Computed values

According to rSCAN, cubic potassium gold iodide K2AuI (space group Fm-3m) has a computed band gap of 2.81 eV.